Relaxed structures from a DFT study of a Si vacancy near the interface of SiO2 on 4H-SiC(1-100)

They can include metastable forms and reference structures, such as a clean host or a free molecule. Learned potentials proposed many of the starting structures, and made any amorphous part.

A periodic cell (C80H4O69Si111, charge +4), relaxed in r2SCAN:
264
Lattice="12.3112 0 0 0 10.0772 0 -0.1149 0.7693 25.09" pbc="T T T"
Si 7.636 5.102 0.131
C 7.892 7.014 0.1
C 4.658 7.18 0.148
Si 4.541 5.26 0.154
C 1.491 7.175 0.232
H 3.053 10.03 0.178
Si 10.747 5.072 0.308
Si 1.496 5.281 0.297
C 10.721 6.975 0.287
C 6.098 4.575 1.048
Si 6.113 2.683 1.141
Si 3.041 2.781 1.106
C 9.163 4.525 1.13
Si 3.069 7.765 1.14
Si 6.141 7.801 1.128
Si -0.001 2.646 1.159
Si 9.197 2.677 1.239
C -0.002 4.539 1.169
C 3.051 4.676 1.185
Si 0 7.789 1.205
C 3.064 9.628 1.202
C 12.246 9.644 1.197
C 6.205 9.655 1.172
C 9.222 9.669 1.192
Si 9.223 7.828 1.264
Si 4.606 0.209 2.032
C 1.544 2.089 2.037
C 4.566 2.101 2.008
Si 1.517 0.199 2.05
Si 7.685 0.202 2.122
Si 10.755 0.202 2.125
C 7.649 2.085 2.086
C 10.762 2.086 2.09
Si 3.058 5.245 2.945
Si 6.128 5.209 2.878
Si 9.192 5.204 2.916
Si 12.289 5.198 2.945
C 3.07 7.137 2.922
C 6.177 7.114 2.875
C 9.225 7.109 2.947
C 12.287 7.101 2.939
Si 1.526 2.708 3.822
Si 4.585 2.708 3.804
Si 7.667 2.709 3.846
C 1.519 4.597 3.842
C 4.598 4.598 3.808
C 7.66 4.599 3.811
C 10.738 4.596 3.825
Si 1.528 7.747 3.83
Si 4.612 7.753 3.801
C 1.516 9.633 3.835
C 4.622 9.639 3.812
Si 10.754 2.708 3.852
Si 7.681 7.747 3.851
Si 10.77 7.742 3.866
C 7.705 9.627 3.876
C 10.763 9.626 3.886
Si 3.069 0.185 4.698
Si 6.148 0.192 4.725
C -0.015 2.084 4.731
C 3.054 2.075 4.711
C 6.126 2.082 4.703
C 9.215 2.087 4.74
Si -0.002 0.194 4.754
Si 9.237 0.194 4.783
Si 1.51 5.219 5.62
Si 4.601 5.215 5.59
Si 7.671 5.23 5.603
Si 10.741 5.225 5.611
C 1.519 7.116 5.612
C 4.619 7.114 5.578
C 7.696 7.123 5.613
C 10.76 7.118 5.627
Si 3.056 2.692 6.485
Si 6.134 2.705 6.472
Si 9.209 2.72 6.512
Si 12.277 2.707 6.504
C 3.05 4.581 6.502
C 6.128 4.591 6.475
C 9.212 4.608 6.505
C 12.276 4.599 6.515
Si -0.019 7.736 6.514
Si 3.079 7.718 6.473
Si 6.152 7.743 6.489
Si 9.233 7.755 6.528
C 3.088 9.607 6.478
C 6.166 9.63 6.491
C 0.001 9.621 6.566
C 9.266 9.644 6.572
C 4.594 2.068 7.336
C 1.495 2.039 7.389
C 7.669 2.086 7.374
C 10.753 2.109 7.418
Si 1.575 10.239 7.353
Si 4.627 10.255 7.351
Si 7.696 10.273 7.399
Si 10.803 0.234 7.481
Si 6.12 5.219 8.248
Si 3.041 5.169 8.297
Si 9.212 5.24 8.294
Si 12.251 5.209 8.306
C -0.028 7.149 8.309
C 3.08 7.09 8.261
C 6.159 7.112 8.253
C 9.245 7.156 8.307
Si 4.579 2.691 9.089
Si 7.64 2.722 9.142
C 7.651 4.608 9.117
Si 1.557 7.66 9.132
C 4.613 9.596 9.106
Si 1.432 2.607 9.167
Si 10.711 2.7 9.208
C 1.447 4.525 9.178
C 4.594 4.579 9.18
C 10.727 4.595 9.243
Si 4.641 7.71 9.153
Si 7.683 7.748 9.182
C 7.7 9.635 9.166
Si 10.756 7.79 9.256
C 10.921 9.754 9.355
C 3.011 2.006 9.92
C 6.088 2.07 9.974
Si 3.096 10.206 9.973
Si 6.131 10.269 10.023
C 9.161 2.097 10.055
Si 9.182 10.311 10.119
C 12.182 1.869 10.189
C 11.877 0.354 10.34
Si 1.452 5.222 10.932
Si 7.619 5.242 10.873
C 4.644 7.113 10.931
C 1.494 7.16 10.905
Si 4.629 5.218 11.001
C 7.657 7.14 10.957
C 10.674 7.152 11.015
Si 10.691 5.259 11.051
Si 3.005 2.704 11.631
C 12.207 9.749 11.645
Si 6.038 2.686 11.735
C 3.005 4.598 11.744
C 2.999 9.568 11.725
Si 9.17 2.707 11.836
C 9.091 4.577 11.807
Si 3.089 7.696 11.772
Si 12.235 7.809 11.754
C 6.095 9.676 11.778
C 6.18 4.555 11.875
C 12.24 4.659 11.938
Si 6.146 7.799 11.858
Si 9.135 7.817 11.915
C 9.171 9.702 11.871
Si -0.051 2.753 12.007
C 4.479 2.093 12.59
Si 1.502 10.265 12.621
Si 4.533 10.288 12.632
C 1.585 2.071 12.68
C 7.567 2.121 12.66
Si 7.591 10.333 12.721
C 10.684 2.112 12.78
Si 10.671 10.332 12.822
O 8.668 4.952 13.17
O 3.255 6.937 13.217
O -0.045 7.178 13.261
Si 2.969 5.346 13.469
O 6.348 7.488 13.474
O 8.938 7.563 13.533
Si 7.122 4.461 13.565
Si 0.061 5.574 13.629
H 10.602 2.49 13.81
O 7.27 2.841 13.902
O 2.108 2.509 13.972
H 4.476 9.779 14.018
O 1.588 9.624 14.097
Si 3.754 2.778 14.151
O 1.537 5.271 14.191
O 7.561 9.709 14.219
O 3.991 4.408 14.311
O 10.859 9.761 14.314
Si 7.613 8.075 14.375
O 11.343 5.181 14.791
O 6.624 5.136 14.897
O 4.23 2.085 15.491
Si 1.722 8.989 15.606
O 2.76 7.74 15.707
Si 11.171 9.4 15.893
O 7.613 7.79 15.954
O 0.211 8.506 15.959
O 11.009 3.13 16.398
Si 11.309 4.723 16.357
Si 6.077 5.178 16.425
O 5.032 6.416 16.444
O 9.914 8.688 16.567
O 2.267 10.142 16.616
O 11.488 0.648 16.73
Si 3.944 7.531 16.822
Si 4.18 2.849 16.931
O 5.469 3.793 16.989
O 2.931 3.872 17.04
O 0.432 4.962 17.105
O 10.09 5.475 17.076
O 4.572 9.034 17.073
Si 8.483 8.35 17.249
O 7.384 5.307 17.313
Si 11.676 2.062 17.422
O 0.912 2.447 17.679
Si 3.524 10.165 17.667
Si 1.514 3.95 17.799
O 4.114 1.577 17.93
O 7.744 9.64 17.943
Si 8.783 5.551 18.025
O 3.218 7.101 18.214
O 8.679 7.162 18.366
O 11.004 2.153 18.886
O 3.066 9.598 19.119
O 8.895 4.377 19.157
O 1.799 4.361 19.338
Si 3.287 8.042 19.533
Si 8.007 10.21 19.466
O 9.583 9.79 19.583
O 7.878 1.782 19.749
O 4.773 7.857 20.151
Si 8.555 3.229 20.279
O 11.695 8.153 20.324
Si 11.274 2.174 20.484
O 2.086 7.624 20.512
O 7.033 9.313 20.47
Si 10.694 9.393 20.672
Si 1.201 4.342 20.833
O 11.547 0.652 21.002
O 0.192 3.09 20.98
Si 6.099 8.082 21.025
O 9.894 2.776 21.081
O 0.388 5.738 21.073
Si 0.603 7.341 21.059
O 6.909 6.671 21.204
O 7.747 4.138 21.409
O 2.433 4.138 21.918
O 9.717 8.987 21.917
Si 7.755 5.605 22.087
O 9.217 6.386 22.299
O 5.558 8.341 22.541
O 0.564 7.905 22.588
Si 9.383 7.848 22.937
O 2.958 8.921 23.121
Si 2.746 4.495 23.453
Si 1.418 8.786 23.614
Si 4.505 8.922 23.586
O 4.099 5.411 23.745
O 7.305 5.448 23.667
O 0.8 10.305 23.699
O 4.969 10.489 23.76
O 7.666 0.869 23.871
O 10.514 0.851 23.896
O 1.468 5.417 23.897
O 8.073 8.248 23.929
H 10.689 5.438 23.984
O 10.558 8.137 24.074
Si 12.006 1.046 24.549
Si 6.187 1.115 24.545
Si 9.091 1.21 24.584
O 2.866 3.261 24.559
O -0.086 2.66 24.772
O 5.988 2.72 24.756
O 9.094 2.824 24.823

A periodic cell (C80H4O69Si111, charge +4), relaxed in r2SCAN:
264
Lattice="12.3112 0 0 0 10.0772 0 -0.1149 0.7693 25.09" pbc="T T T"
Si 7.642 5.083 0.125
C 7.899 6.996 0.104
C 4.666 7.154 0.144
Si 4.548 5.231 0.153
C 1.496 7.148 0.229
H 3.058 10.005 0.185
Si 10.753 5.045 0.304
Si 1.5 5.254 0.299
C 10.729 6.948 0.282
C 6.107 4.546 1.046
Si 3.047 2.753 1.107
C 9.17 4.497 1.127
Si 3.076 7.736 1.14
Si 6.15 7.772 1.126
Si 0.007 2.617 1.171
Si 6.125 2.656 1.151
C 0.003 4.509 1.17
C 3.058 4.648 1.185
Si 0.006 7.759 1.206
C 3.072 9.6 1.207
C 6.216 9.627 1.179
C 9.234 9.639 1.201
C 12.255 9.615 1.205
Si 9.208 2.649 1.25
Si 9.233 7.798 1.266
Si 4.615 0.18 2.038
C 1.554 2.059 2.046
C 4.575 2.072 2.013
Si 1.525 0.169 2.061
Si 7.698 0.171 2.132
Si 10.765 0.17 2.14
C 7.662 2.053 2.099
C 10.773 2.053 2.105
Si -0.014 5.163 2.949
Si 3.067 5.213 2.948
Si 6.139 5.176 2.879
Si 9.204 5.169 2.917
C 3.078 7.106 2.921
C 6.186 7.082 2.87
C 9.235 7.073 2.946
C 12.295 7.066 2.939
Si 1.536 2.673 3.837
Si 4.595 2.676 3.813
C 1.528 4.562 3.846
C 4.609 4.566 3.809
C 7.673 4.561 3.813
C 10.748 4.556 3.83
Si 1.536 7.714 3.832
Si 4.621 7.723 3.798
Si 7.688 7.711 3.847
C 1.527 9.6 3.845
C 4.633 9.61 3.815
Si 7.685 2.671 3.862
Si 10.769 2.667 3.872
Si 10.778 7.703 3.869
C 7.721 9.591 3.885
C 10.777 9.586 3.9
Si 3.079 0.157 4.707
Si 6.162 0.16 4.729
C 3.065 2.047 4.726
C 6.139 2.049 4.711
Si 9.255 0.149 4.805
Si 0.011 0.154 4.779
C 0 2.044 4.757
C 9.236 2.041 4.764
Si 1.518 5.181 5.626
Si 4.611 5.185 5.591
Si 7.686 5.185 5.605
Si 10.754 5.176 5.618
C 1.527 7.079 5.611
C 4.628 7.083 5.571
C 7.697 7.08 5.602
C 10.763 7.071 5.626
Si -0.015 2.649 6.542
Si 3.064 2.664 6.506
Si 6.153 2.674 6.481
Si 9.242 2.656 6.547
C -0.025 4.546 6.524
C 9.228 4.544 6.508
C 3.062 4.554 6.508
C 6.14 4.559 6.479
Si -0.016 7.692 6.512
Si 3.09 7.698 6.46
Si 6.159 7.711 6.483
Si 9.226 7.702 6.516
C 3.103 9.586 6.479
C 6.18 9.598 6.491
C 0.026 9.575 6.59
C 9.284 9.591 6.598
C 4.613 2.049 7.348
Si 4.643 10.236 7.346
C 1.517 2.015 7.444
C 7.686 2.045 7.389
Si 1.602 10.197 7.409
Si 7.708 10.232 7.411
C 10.79 2.029 7.487
Si 10.838 10.218 7.549
Si 6.131 5.196 8.248
C 3.086 7.084 8.242
C 6.15 7.088 8.249
Si 3.056 5.171 8.294
Si 9.211 5.162 8.291
Si 12.261 5.167 8.309
C 9.185 7.056 8.268
C 12.261 7.093 8.297
Si 4.609 2.693 9.097
C 7.654 4.566 9.127
Si 1.548 7.657 9.079
Si 4.638 7.71 9.14
C 4.62 9.595 9.1
Si 1.481 2.651 9.224
Si 7.668 2.683 9.155
C 1.478 4.551 9.183
C 4.608 4.58 9.185
Si 7.666 7.717 9.176
Si 10.662 7.656 9.188
C 7.687 9.604 9.18
Si 10.78 2.623 9.294
C 10.742 4.536 9.255
C 10.812 9.523 9.408
C 3.061 2.038 9.949
C 6.111 2.058 9.986
Si 3.117 10.239 9.951
Si 6.131 10.258 10.021
C 9.192 2.045 10.082
Si 9.192 10.245 10.115
C 0.033 2.031 10.366
C 11.828 9.572 10.595
Si 7.617 5.234 10.871
Si 1.46 5.265 10.927
C 4.631 7.139 10.922
C 1.499 7.191 10.858
C 0.188 0.611 11.006
Si 4.633 5.246 10.998
Si 10.673 5.227 11.045
C 7.638 7.134 10.962
C 10.598 7.074 10.963
Si 12.168 7.808 11.539
Si 3.031 2.775 11.65
Si 6.045 2.699 11.734
Si 3.071 7.754 11.748
C 3.001 9.625 11.704
Si 9.149 2.709 11.834
C 9.08 4.561 11.805
C 3.014 4.657 11.751
C 6.076 9.682 11.787
C 6.181 4.567 11.879
Si 6.129 7.804 11.862
Si 9.121 7.787 11.921
C 9.146 9.692 11.895
C 12.237 4.767 11.979
Si -0.017 2.901 12.1
Si 1.536 0.391 12.516
C 4.493 2.139 12.61
Si 4.523 10.327 12.636
C 7.562 2.124 12.675
Si 7.547 10.338 12.73
C 1.625 2.217 12.772
C 10.679 2.192 12.83
Si 10.461 10.458 12.926
O 12.232 7.356 13.131
O 8.675 4.951 13.172
O 3.263 7.018 13.196
Si 2.97 5.432 13.463
O 6.34 7.499 13.482
O 8.929 7.557 13.543
Si 7.126 4.472 13.571
Si 0.051 5.765 13.606
H 10.557 2.572 13.859
O 7.268 2.852 13.913
O 2.169 2.619 14.044
O 1.46 9.716 13.964
H 4.441 9.821 14.023
Si 3.814 2.875 14.168
O 1.524 5.43 14.17
O 7.55 9.718 14.228
O 4.007 4.514 14.309
O 10.794 9.787 14.32
Si 7.607 8.081 14.381
O 11.355 5.395 14.803
O 6.632 5.146 14.906
O 4.341 2.2 15.497
Si 1.705 9.106 15.49
O 2.752 7.863 15.62
O 0.216 8.598 15.915
Si 11.164 9.463 15.91
O 7.637 7.821 15.964
O 11.033 3.245 16.339
Si 11.321 4.847 16.342
Si 6.068 5.266 16.425
O 5.032 6.517 16.373
O 2.271 10.267 16.484
O 9.929 8.746 16.608
O 11.471 0.754 16.665
Si 3.93 7.627 16.744
Si 4.187 2.944 16.941
O 2.913 3.941 16.988
O 4.552 9.13 17.007
O 5.446 3.92 17.067
O 0.438 5.059 17.11
O 10.089 5.548 17.089
O 7.377 5.408 17.306
Si 8.485 8.394 17.266
Si 11.663 2.162 17.378
Si 3.489 10.251 17.592
O 0.897 2.53 17.658
Si 1.516 4.027 17.78
O 4.073 1.655 17.913
O 7.73 9.683 17.941
Si 8.776 5.61 18.032
O 3.21 7.174 18.132
O 8.684 7.218 18.393
O 10.977 2.21 18.837
O 3.003 9.652 19.023
O 8.87 4.413 19.138
O 1.834 4.406 19.32
Si 3.264 8.107 19.461
Si 7.989 10.244 19.469
O 9.564 9.821 19.589
O 7.86 1.815 19.743
O 4.749 7.936 20.097
Si 8.539 3.264 20.264
O 11.685 8.186 20.316
Si 11.264 2.215 20.438
O 2.072 7.676 20.447
O 7.018 9.34 20.466
Si 10.684 9.425 20.67
Si 1.215 4.368 20.81
O 0.19 3.125 20.92
O 11.537 0.694 20.962
O 9.889 2.816 21.049
O 0.405 5.766 21.043
Si 0.606 7.372 21.03
Si 6.072 8.104 20.996
O 6.874 6.684 21.169
O 7.728 4.163 21.392
O 2.428 4.135 21.909
O 9.727 9.013 21.928
Si 7.731 5.633 22.066
O 9.195 6.413 22.263
O 5.536 8.331 22.516
O 0.58 7.906 22.568
Si 9.382 7.86 22.932
O 2.961 8.912 23.125
Si 2.745 4.474 23.45
Si 1.422 8.77 23.616
Si 4.508 8.905 23.587
O 4.1 5.386 23.743
O 7.3 5.462 23.651
O 0.806 10.288 23.705
O 4.981 10.468 23.768
O 7.678 0.846 23.879
O 10.523 0.826 23.904
O 1.468 5.395 23.897
O 8.074 8.238 23.932
H 10.688 5.416 23.977
O 10.566 8.111 24.069
Si 12.013 1.022 24.561
Si 6.2 1.09 24.554
Si 9.102 1.183 24.596
O 2.866 3.238 24.557
O -0.081 2.636 24.783
O 6.003 2.695 24.765
O 9.106 2.797 24.834

A periodic cell (C80H4O69Si111, net moment 2 μB), relaxed in r2SCAN:
264
Lattice="12.3112 0 0 0 10.0772 0 -0.1149 0.7693 25.09" pbc="T T T"
Si 7.621 5.167 0.186
Si 4.529 5.275 0.176
C 7.76 7.072 0.211
C 1.49 7.178 0.239
C 4.608 7.189 0.156
H 3.045 10.029 0.184
Si 1.48 5.287 0.314
Si 10.747 5.141 0.351
C 10.741 7.034 0.375
Si 6.095 2.69 1.149
Si 3.03 2.779 1.124
C 9.149 4.54 1.131
C 6.075 4.575 1.059
Si 3.058 7.759 1.132
Si 6.162 7.771 1.064
Si 12.295 2.646 1.158
Si 9.18 2.695 1.23
C 12.299 4.533 1.175
C 3.036 4.673 1.187
Si 9.212 7.757 1.204
Si 12.282 7.757 1.186
C 3.046 9.627 1.207
C 12.234 9.635 1.198
C 6.166 9.654 1.179
C 9.189 9.652 1.189
Si 1.5 0.191 2.046
Si 4.59 0.201 2.042
C 1.53 2.084 2.029
C 4.55 2.1 2.018
Si 7.665 0.188 2.108
Si 10.722 0.183 2.1
C 7.631 2.084 2.079
C 10.741 2.078 2.07
Si 6.109 5.215 2.885
Si 9.177 5.21 2.92
Si 12.282 5.197 2.95
C 3.055 7.135 2.922
C 6.147 7.116 2.865
C 12.286 7.098 2.946
Si 3.046 5.247 2.952
C 9.205 7.106 2.955
Si 1.515 2.703 3.813
Si 4.567 2.706 3.813
Si 7.647 2.703 3.84
Si 10.738 2.7 3.83
C 1.511 4.592 3.843
C 4.583 4.598 3.818
C 7.642 4.592 3.813
C 10.725 4.587 3.817
Si 1.514 7.743 3.827
Si 4.601 7.75 3.796
Si 7.663 7.733 3.825
Si 10.746 7.729 3.84
C 1.5 9.631 3.827
C 4.589 9.639 3.829
C 7.67 9.622 3.87
C 10.735 9.618 3.859
Si 3.034 0.181 4.725
Si 6.122 0.184 4.73
Si 12.28 0.181 4.721
C 3.037 2.077 4.713
C 6.108 2.079 4.71
C 9.198 2.076 4.718
C 12.281 2.077 4.693
Si 9.213 0.179 4.756
Si 1.503 5.222 5.619
Si 4.582 5.223 5.598
Si 7.656 5.223 5.599
Si 10.734 5.221 5.598
C 1.511 7.115 5.61
C 4.594 7.122 5.587
C 7.667 7.117 5.604
C 10.744 7.111 5.612
Si 3.025 2.698 6.49
Si 6.115 2.701 6.482
Si 9.207 2.7 6.491
Si 12.274 2.7 6.458
C 3.042 4.59 6.51
C 6.115 4.589 6.482
C 9.205 4.591 6.492
C 12.265 4.59 6.496
Si 3.051 7.738 6.497
Si 6.13 7.743 6.49
Si 9.211 7.74 6.503
Si 12.279 7.737 6.499
C 3.02 9.627 6.522
C 6.127 9.632 6.505
C 9.234 9.627 6.543
C 12.279 9.62 6.489
C 4.569 2.074 7.348
C 1.471 2.071 7.359
C 7.668 2.076 7.362
C 10.754 2.077 7.362
Si 1.456 10.258 7.42
Si 4.573 10.256 7.376
Si 7.68 10.26 7.388
Si 10.796 10.26 7.432
Si 3.038 5.212 8.301
Si 6.117 5.217 8.253
Si 9.214 5.224 8.274
Si 12.259 5.238 8.278
C -0.037 7.111 8.278
C 3.056 7.113 8.281
C 6.142 7.118 8.264
C 9.216 7.121 8.28
Si 1.3 2.715 9.129
Si 4.541 2.696 9.102
Si 7.701 2.702 9.126
Si 10.897 2.741 9.123
C 7.663 4.589 9.109
C 4.556 9.622 9.142
C 1.461 4.598 9.171
C 4.594 4.585 9.186
C 10.744 4.622 9.22
Si 1.499 7.723 9.161
Si 4.611 7.733 9.158
Si 10.751 7.731 9.194
Si 7.684 7.75 9.165
C 1.331 9.619 9.244
C 7.718 9.639 9.16
C 10.935 9.631 9.26
C 2.928 2.047 9.941
C 6.109 2.068 9.956
C 9.31 2.081 10.013
C -0.019 9.817 10.045
Si 2.977 10.229 10.031
Si 6.129 10.263 10.005
Si 9.304 10.274 10.056
Si 1.477 5.237 10.939
Si 7.655 5.234 10.854
C 1.529 7.119 10.933
C 4.665 7.111 10.943
C 7.687 7.131 10.948
Si 4.644 5.216 10.998
Si 10.729 5.258 11.036
C 10.72 7.143 11.002
Si 3.006 2.704 11.643
C -0.007 9.66 11.634
Si 6.079 2.676 11.707
Si 9.247 2.689 11.784
C 3.026 4.588 11.761
C 9.132 4.562 11.78
Si 3.11 7.698 11.785
Si -0.013 7.775 11.778
Si 6.178 7.799 11.841
C 3.075 9.571 11.797
C 6.143 9.672 11.77
C 9.232 9.688 11.828
C 6.214 4.548 11.863
Si 9.185 7.813 11.881
C -0.045 4.706 11.99
Si 0.038 2.834 12.133
C 4.526 2.095 12.578
C 7.628 2.115 12.606
Si 1.546 10.232 12.618
Si 4.591 10.282 12.65
C 10.745 2.084 12.74
Si 7.665 10.33 12.662
Si 10.799 10.288 12.688
C 1.639 2.057 12.76
O 8.709 4.945 13.153
O 3.283 6.926 13.239
O -0.024 7.19 13.317
Si 7.167 4.439 13.525
Si 2.994 5.335 13.466
O 6.388 7.499 13.472
O 8.979 7.566 13.514
Si 0.095 5.595 13.652
H 10.608 2.391 13.789
O 7.338 2.824 13.869
O 2.211 2.414 14.077
Si 3.837 2.765 14.148
O 1.609 9.628 14.126
H 4.61 9.831 14.058
O 1.568 5.251 14.218
O 7.63 9.732 14.182
O 10.932 9.759 14.243
O 4.02 4.404 14.323
Si 7.662 8.102 14.338
O 11.389 5.212 14.842
O 6.643 5.093 14.869
O 4.386 2.118 15.496
Si 1.752 9 15.609
O 2.792 7.749 15.721
Si 11.206 9.431 15.818
O 7.649 7.837 15.932
O 0.241 8.53 15.994
Si 11.371 4.759 16.395
Si 6.137 5.187 16.398
O 5.094 6.431 16.437
O 11.029 3.178 16.452
O 9.944 8.749 16.539
O 11.517 0.695 16.649
O 2.317 10.148 16.627
Si 3.992 7.537 16.808
Si 4.261 2.86 16.932
O 2.984 3.848 17.048
O 5.523 3.839 17.055
O 0.504 4.969 17.136
O 4.627 9.037 17.067
O 7.479 5.327 17.235
O 10.189 5.533 17.157
Si 8.515 8.403 17.222
Si 11.705 2.066 17.416
O 0.944 2.445 17.684
Si 3.58 10.169 17.661
Si 1.573 3.936 17.813
O 4.18 1.578 17.926
O 7.781 9.687 17.945
Si 8.829 5.596 18.029
O 3.266 7.101 18.197
O 8.694 7.21 18.343
O 11.04 2.104 18.884
O 3.123 9.602 19.113
O 8.892 4.414 19.158
O 1.868 4.331 19.353
Si 3.319 8.038 19.523
Si 8.019 10.233 19.489
O 9.588 9.804 19.617
O 7.895 1.817 19.773
O 4.803 7.839 20.128
Si 8.568 3.279 20.307
O 11.685 8.161 20.349
O 2.08 7.628 20.45
Si 11.293 2.162 20.487
O 7.013 9.34 20.459
Si 10.669 9.385 20.741
Si 1.232 4.339 20.84
O 11.539 0.652 21.032
O 0.221 3.082 20.951
O 0.409 5.735 21.025
O 9.928 2.815 21.06
Si 0.612 7.346 21.056
Si 6.102 8.095 21.053
O 6.919 6.692 21.222
O 7.789 4.195 21.437
O 2.44 4.142 21.937
O 9.674 8.998 21.948
Si 7.789 5.668 22.153
O 9.229 6.447 22.34
O 5.489 8.356 22.522
O 0.623 7.883 22.57
Si 9.371 7.908 23.069
O 2.932 8.961 23.117
Si 2.742 4.503 23.487
Si 1.401 8.782 23.644
Si 4.471 8.927 23.616
O 7.301 5.486 23.706
O 0.757 10.294 23.684
O 4.091 5.417 23.754
O 4.956 10.494 23.755
O 7.636 0.895 23.871
O 10.485 0.868 23.898
O 1.455 5.414 23.904
O 7.996 8.252 23.91
H 10.684 5.494 24.031
O 10.651 8.129 24.048
Si 11.977 1.031 24.567
Si 6.163 1.115 24.571
Si 9.061 1.203 24.61
O 2.861 3.258 24.566
O -0.094 2.651 24.767
O 5.953 2.726 24.759
O 9.067 2.826 24.818
